Simulation summary

r2SCAN+rVV10 run on SrFe₂In₃ in Cmcm, orthorhombic (remark: not the ground state) finished: density of states within about 0.4 eV of the Fermi level = 0.620 states/eV per atom, spin polarisation near the Fermi level = -43.28 %, largest spin moment on one atom = 2.844 μB
GGA-PBEsol run on RhCo₆Pt in P4/mmm, tetragonal, Cu_Pt, substitution level 1/4 finished: density of states within about 0.4 eV of the Fermi level = 1.256 states/eV per atom, spin polarisation near the Fermi level = -44.68 %, net spin moment of the cell = 44.26 μB, largest spin moment on one atom = 1.740 μB
GGA-PBEsol run on NbS in P3m1, trigonal, Hf_Nb, substitution level 1/18 finished: density of states within about 0.4 eV of the Fermi level = 0.572 states/eV per atom
r²SCAN run on Ga2AlN2As in Pm, neutral As interstitial, 24-atom cell finished: density of states within about 0.4 eV of the Fermi level = 0.112 states/eV per atom
r2SCAN+SOC run on Ti2NbRh3 in P4/mmm finished: density of states within about 0.4 eV of the Fermi level = 0.914 states/eV per atom
GGA-PBEsol run on Nb₂VAu in P4/mmm, tetragonal, Ta_Nb, dopant: Ta, 6.25% finished: density of states within about 0.4 eV of the Fermi level = 0.944 states/eV per atom
r²SCAN run on CoPd₇ in Fm3̄m, cubic (remark: doubtful) finished: density of states within about 0.4 eV of the Fermi level = 0.944 states/eV per atom, spin polarisation near the Fermi level = -44.41 %
HSEsol run on CaPdIn in P31m, Au substituting for Pd (next to 3 Ca and 6 In), 1 in 9 finished: density of states within about 0.4 eV of the Fermi level = 0.399 states/eV per atom
r2SCAN+SOC run on YPd₅Sn in P4/mmm, tetragonal, neutral Y_Sn, 28-atom host supercell finished: density of states within about 0.4 eV of the Fermi level = 0.251 states/eV per atom
GGA-PBEsol run on Ni5As2 in C2/c finished: density of states within about 0.4 eV of the Fermi level = 0.664 states/eV per atom
HSEsol run on Sc₂PtPd in Fm3̄m, cubic finished: density of states within about 0.4 eV of the Fermi level = 0.478 states/eV per atom
mBEEF run on Mg₂Ni₃B in R3̄m, rhombohedral, neutral V_Ni, 24-atom host supercell finished: density of states within about 0.4 eV of the Fermi level = 0.484 states/eV per atom